DFT results

free-standing Hf0.5Zr0.5O2 slab (parent phase: non-polar orthorhombic Pbcn, orientation: (011), cation layers: 12), indexed with a = 4.9 Å, b = 5.7 Å, c = 5.2 Å, alternating Hf/Zr layers, no adsorbates by r2SCAN+rVV10 (remark: not checked against measurements) => in-plane surface stress τ in the direction of the 4.95 Å cell vector (positive in tension) -2.42 N/m, surface stress perpendicular to the 4.95 Å cell edge (tensile positive) -0.80 N/m, absolute shear surface stress along the 4.95 Å lattice vector 0.08 N/m